Pca2_1 Hf₀.₅Zr₀.₅O₂ (011) slab in vacuum (8 cation layers), polar axis ∥ c, Hf–Zr alternating planes, 1(+O²⁻ on +P face, −O²⁻ on −P face) per 37 Å² by r2SCAN+rVV10 (remark: not checked against measurements; includes the effect of the field from its faces' net charge; the bare film is only metastable; it may have no barrier to the lower form; only metastable) -> energy change ΔE on adding charges to the faces of the bare film, per pair (negative if exothermic) -0.030 eV
Pca2_1 ZrO₂ (011) slab in vacuum (8 cation layers), P ∥ c, 1 H₂O(ads) per face and 1 H⁺ transferred (+ face → − face) per 38 Å² cell by LDA on r2SCAN+rVV10 geometries (remark: not checked against measurements; the bare film is only metastable) -> energy change per cell on H₂O uptake, relative to the bare film (negative if favourable) -4.722 eV